DFT results

With r²SCAN, we obtain for Li3AsSe4 (space group I-42m) an ε_∞ (r2SCAN) of 5.08.
Calculations on NaSCN (space group Pnma) with r²SCAN yield an ε_∞ (r2SCAN) of 2.67.